Simulation summary

compound  case  functional  remark  result
a-HfO2 slab with 6.7 surface OH per nm²  inhibitor layer of methanesulfonic acid (bound by MeSO3H + OH* → CH3SO3* + H2O), 1.19 nm² of surface per supercell  optB88-vdW//r2SCAN+rVV10  r2SCAN+rVV10 missed its lab check on layers' densities and losses; one patch of a glass that a learned potential made  saturation coverage, until sites run out or further molecules gain over 1.2 eV less than the first 4.2 molecules per nm²
wurtzite CoO(0001) with 5.7 bridging OH per nm² (a model of cobalt's native oxide)  tetrakis(dimethylamido)hafnium adsorbed on a full inhibitor layer of aniline (bound by aniline + OH* → C6H6N* + H2O; 3.6 per nm²), 1.40 nm² cell, gas at 10 Pa  transition-state theory on r2SCAN+rVV10  not checked against measurements; with estimated vibrations  log10 θeq of the intact molecule at 250 °C, neglecting reactions -8.3